DFT results

Calculations on In1 O2 Sn1 [R-3m] with r2SCAN meta-GGA yield a distance between the nearest indium and oxygen atoms of 2.19 Å and a distance between the nearest tin and oxygen atoms of 2.29 Å.